First-principles data

At the PBEsol+D3(BJ) level, Zn2InAl3O8 (Cm) (+1% uniaxial strain along [100]) shows a CBM effective mass of 0.29 m_0. At the GLLB-SC level, ordered In0.5Ga1.5O3 (#8) shows a CBM effective mass of 0.27 m_0.